DFT results

r²SCAN+rVV10 predicts that the etch step (*Si)GeH3 + HF(g) → *SiH + GeH3F(g) (HF breaking the last Ge-Si back bond) on Si(111):H with one H per top Si (surface unit cell of 1.15 nm²) has a bond distance of the new Si–H bond in the final state of 1.50 angstrom. r²SCAN+rVV10 gives the etch step H(g) → H (on the site's own Si), with the surface's Ge-Si (the named bond) parted (the first reaction of H• near the Si-Ge back bond of (*Ge)2SiH2; once the site has reacted with 1 H2) on Si0.5Ge0.5(100)-(2×1) surface, each dimer atom capped by one H (reactant-state bonds at one Si centre: r(Si–H) = 1.49/1.49 Å, r(Si–Ge) = 2.38/2.38 Å, cell area = 1.22 nm²) (remark: one random arrangement of the alloy) a bond distance of the new Si–H bond in the final state of 1.49 angstrom.